{"formula": "H-Ge(110) surface with each top Ge atom singly terminated", "case": "etch step (*Ge)(*GeH)2GeF + HF(g) + H2O(g) → (*GeH)2GeF2 + *GeH + H2O(g) (HF breaking the Ge-Ge back bond, with H2O as the proton's relay), 1.36 nm² cell", "xc": "HSE06-D3(BJ)//r2SCAN+rVV10", "remark": "r2SCAN+rVV10 missed its lab check on barriers; a higher saddle may lie on the way; a lower path may exist", "activation barrier relative to the adsorbed reactants [eV]": 1.97, "ETS (relative to separated reactants) [eV]": 1.08, "reverse barrier height measured from the adsorbed product state [eV]": 1.00}
{"formula": "Si(100)-(2×1):F with one F on each dimer atom", "case": "etch step (*Si)SiF3 + Cl(g) → *Si• + SiClF3(g) (Cl• breaking the last Si-Si back bond; once the site has reacted with 2 F2), 1.18 nm² cell", "xc": "RPBE//r2SCAN+rVV10", "remark": "r2SCAN+rVV10 missed its lab check on barriers; a barrierless path may exist; semilocal DFT tends to lower or remove radicals' barriers", "activation barrier relative to the adsorbed state [eV]": 0.17}
{"formula": "Ta3N5 in non-crystalline form", "case": "reaction Ta-N + NH3 → Ta-NH2 + H-N of one molecule with one Ta-N bond, at one 1.97 Å bond picked for a low transition state, with the attacked Ta bonded to 5 N, and the leaving N to 3 Ta at angles of 100° and 135° to the bond", "xc": "r2SCAN+rVV10", "remark": "barely checked against measurements; a learned potential made the glass; other bonds change too; probably about 0.2 eV too low, to judge by coupled cluster on molecules; the search is unsure in glasses with a metal; includes the molecule's move from another atom, where it may react more easily; the attacked bond doesn't fully break", "reaction barrier measured from the molecule's most stable state beside the bond [eV]": 0.53}
{"formula": "hydroxylated α-Al2O3(0001), with 15.3 bridging OH per nm²", "case": "reaction O-H* + O-Ta(NMe2)4* → (O)2Ta(NMe2)3* + HNMe2 (later ligand exchange; following O-H* + Ta(NMe2)5 → O-Ta(NMe2)4* + HNMe2; the grafted Ta is bonded to one O of the surface), 1.37 nm² cell", "xc": "HSE06-D3(BJ)//r2SCAN+rVV10", "remark": "r2SCAN+rVV10 missed its lab check on barriers; a lower path may exist", "activation energy Ea [eV]": 0.65, "Ea,rev (from adsorbed products) [eV]": 1.50}